First-principles data

crystal; symmetry; system; theory; total magnetic moment per atom [μB/atom]
GdPt3Ge; P4mm; -; OFR2; 1.41
Co2V2O7; C2/c; -; DFT-r2SCAN; 0.55
MoCrIr6; P4/mmm; -1.5% uniaxial deformation along [100]; DFT-PBEsol; 0.23
RhCoNi2Cu2; Cm; -; DFT-PBEsol; 0.52
Na2InNiF8; P2/m; -; DFT (LDA); 0.08
Ni7Pb; P-6m2; -; DFT-PBEsol; 0.30
MgNiSn2O6; R3; -; DFT-PBEsol; 0.20
FePt3Ni12; P4/mmm; in the unit cell of FeCo3Ni12; DFT-PBEsol; 0.65